Within DFT (PBEsol), Ti2Ag (I4/mmm) (-0.5% uniaxial strain along [001]) is found to have a frequency of the lowest Γ-point optical mode (negative values denote imaginary frequencies) of 132.8 cm-1.

Within r2SCAN meta-GGA, SnGeSi (No. 164) (strained +5.4% in shear between [11-20] and [1-100]) is found to have a frequency of the lowest Γ-point optical mode (negative values denote imaginary frequencies) of 43.11 cm-1.

Within DFT (PBEsol), Al4NAs3 (No. 38) is found to have a frequency of the lowest Γ-point optical mode (negative values denote imaginary frequencies) of 61.33 cm-1.

Within HSE06 hybrid DFT, B19 WIr (No. 51) ((100)-plane biaxial strain: +0.75%) is found to have a frequency of the lowest Γ-point optical mode (negative values denote imaginary frequencies) of 74.33 cm-1.

Ga5P2As3 (No. 119) (cell parameters taken from In5P2As3) was studied in GFN1-xTB (tight binding), where its frequency of the lowest Γ-point optical mode (negative values denote imaginary frequencies) equals 49.73 cm-1.

Within DFT (PBEsol), ScGa4AlN6 (No. 156) is found to have a frequency of the lowest Γ-point optical mode (negative values denote imaginary frequencies) of 66.46 cm-1, a mean electronic dielectric constant ε∞ of 5.909, a long-wavelength index of refraction (isotropic average) of 2.431 and a ne − no of -0.002.

BaHgAsH (No. 129) was studied in r2SCAN meta-GGA, where its frequency of the lowest Γ-point optical mode (negative values denote imaginary frequencies) equals -27.95 cm-1.

MoCo3 (No. 194) (cell parameters taken from MoRh3) was studied in r2SCAN meta-GGA (remark: doubtful), where its frequency of the lowest Γ-point optical mode (negative values denote imaginary frequencies) equals -107.1 cm-1.

Cu2IrMg (P4/mmm) was studied in HSE03, where its frequency of the lowest Γ-point optical mode (negative values denote imaginary frequencies) equals 159.0 cm-1.

Zn2Si (Fm-3m) was studied in PET-OMAD-S (machine-learned potential), where its frequency of the lowest Γ-point optical mode (negative values denote imaginary frequencies) equals 132.8 cm-1.

Within DFT (PBEsol), TaNb5As2P4 (No. 44) (-3% biaxial (001) strain at constant perpendicular cell length) is found to have a frequency of the lowest Γ-point optical mode (negative values denote imaginary frequencies) of 61.60 cm-1.

Within rVV10, Sc2PN (No. 123) is found to have a frequency of the lowest Γ-point optical mode (negative values denote imaginary frequencies) of -182.7 cm-1.

Within PET-OMAD-S (machine-learned potential), BaYAgS2Se (No. 63) is found to have a frequency of the lowest Γ-point optical mode (negative values denote imaginary frequencies) of 32.15 cm-1.

Within DFT (PBEsol), CaPtPb2O6 (No. 65) is found to have a frequency of the lowest Γ-point optical mode (negative values denote imaginary frequencies) of 68.46 cm-1.

Ta5Pd2 (No. 139) was studied in HSE06 hybrid DFT, where its frequency of the lowest Γ-point optical mode (negative values denote imaginary frequencies) equals 64.68 cm-1.

Within HSE06 hybrid DFT, Ca2Ag3Au (No. 166) is found to have a frequency of the lowest Γ-point optical mode (negative values denote imaginary frequencies) of 54.60 cm-1.

Within DFT (PBEsol), Ti3MoCuNi (I4/mmm) (+1% biaxial strain in the (110) plane) is found to have a frequency of the lowest Γ-point optical mode (negative values denote imaginary frequencies) of -40.52 cm-1.

Within LDA+SOC, MgSc2GeO6 (No. 164) ((0001)-plane biaxial strain: -1.6%) is found to have a frequency of the lowest Γ-point optical mode (negative values denote imaginary frequencies) of 26.40 cm-1.

Au3Pd2 (No. 139) was studied in PET-OMAD-S (machine-learned potential), where its frequency of the lowest Γ-point optical mode (negative values denote imaginary frequencies) equals 65.77 cm-1.

Within DFT-LDA, PdAuIn2 (No. 164) ((0001)-plane biaxial strain: -3%) is found to have a frequency of the lowest Γ-point optical mode (negative values denote imaginary frequencies) of 108.3 cm-1.

Within r2SCAN meta-GGA, Rh3Zn2Sb (P-3m1) (+3% uniaxial strain along [11-20], other dimensions held) is found to have a frequency of the lowest Γ-point optical mode (negative values denote imaginary frequencies) of 88.47 cm-1.

Within DFT (PBEsol), Mn3Ga (Fm-3m) is found to have a frequency of the lowest Γ-point optical mode (negative values denote imaginary frequencies) of 133.3 cm-1.

CaS3 (Aea2) (-1.5% biaxial strain in the (001) plane) was studied in r2SCAN+D3(BJ)-ATM, where its frequency of the lowest Γ-point optical mode (negative values denote imaginary frequencies) equals 28.33 cm-1.

CaAlGa3O7 (No. 1) (-1% [010] uniaxial strain) was studied in CHGNet 0.3.0 (machine-learned potential), where its frequency of the lowest Γ-point optical mode (negative values denote imaginary frequencies) equals 75.28 cm-1.

CaAgSb (P63mc) was studied in DFT (PBEsol), where its frequency of the lowest Γ-point optical mode (negative values denote imaginary frequencies) equals 72.08 cm-1.

MnSb2 (I4/mcm) was studied in r2SCAN meta-GGA, where its frequency of the lowest Γ-point optical mode (negative values denote imaginary frequencies) equals 41.52 cm-1.

Within r2SCAN meta-GGA, theta-alumina (pressurized to 1.5 GPa) is found to have a frequency of the lowest Γ-point optical mode (negative values denote imaginary frequencies) of 200.6 cm-1, a κl,avg (300 K) of 41.65 W/(m K) and an average lattice thermal conductivity of the isotopically pure crystal at 300 K of 41.73 W/(m K). In experiments on Al2O3 (α, R-3c) at ambient pressure, the thermal conductivity is 30 W/(m K) (298 K).

KBeSb (No. 187) was studied in DFT (PBEsol), where its frequency of the lowest Γ-point optical mode (negative values denote imaginary frequencies) equals 93.18 cm-1.

Within DFT-LDA, chalcopyrite copper gallium diselenide is found to have a frequency of the lowest Γ-point optical mode (negative values denote imaginary frequencies) of 68.09 cm-1.

Within HSE06 hybrid DFT, ZrTiSi (No. 139) (+2.4% biaxial (001) strain at constant perpendicular cell length) is found to have a frequency of the lowest Γ-point optical mode (negative values denote imaginary frequencies) of 134.2 cm-1.

Within DFT (PBEsol), Nb5Mo (No. 65) (-1.2% [010] uniaxial strain) is found to have a frequency of the lowest Γ-point optical mode (negative values denote imaginary frequencies) of 123.3 cm-1.

V2Rh3 (No. 71) (pressurized to 16 GPa) was studied in r2SCAN meta-GGA, where its frequency of the lowest Γ-point optical mode (negative values denote imaginary frequencies) equals 102.2 cm-1.